{"formula": "PbGe5", "sg": "P3m1", "xc": "PET-OMat-S (machine-learned potential)", "bulk modulus [GPa]": 47}
{"formula": "MgSe₂", "sg": "C2/m", "xc": "SevenNet-0 (machine-learned potential)", "volume [Å³/atom]": 24}
{"formula": "ordered Cs₀.₂₅Rb₀.₂₅Na₀.₅Br₀.₂₅Cl₀.₇₅", "sg": "Cm", "xc": "PET-MAD-S 1.6 (machine-learned potential)", "volume [Å³/atom]": 32}
{"formula": "Zr2SSe2Te", "sg": "Cm", "xc": "r²SCAN+D3(BJ)", "remark": "without LO-TO splitting", "top optical phonon [cm-1]": 299}
{"formula": "Au₂Cs₃Br", "sg": "Immm", "xc": "PBEsol", "lowest optical phonon at the zone centre (negative if imaginary) [cm⁻¹]": 24.80, "mean electronic relative permittivity": 3.521, "long-wavelength refractive index (mean over directions)": 1.877}
{"formula": "ordered BiSbS₀.₅Se₀.₅Te₂", "sg": "Cm", "xc": "r²SCAN+D3(BJ)", "volume [Å³/atom]": 31}
{"formula": "ordered In₀.₈Ga₀.₂P₀.₄Sb₀.₆", "sg": "R3m", "case": "-2% isotropic strain within the (0001) plane", "xc": "SevenNet-l3i5+D3(BJ) (machine-learned potential)", "volume [Å³/atom]": 29}
{"formula": "AlB2-type TiB2", "sg": "P6/mmm", "case": "-2.25% uniaxial strain along [11-20], other dimensions held", "xc": "r2SCAN", "mean distance to the nearest neighbour [Å]": 1.931, "shortest distance from Ti to its first shell of neighbours [Å]": 2.354, "longest distance from Ti to its first shell of neighbours [Å]": 2.377}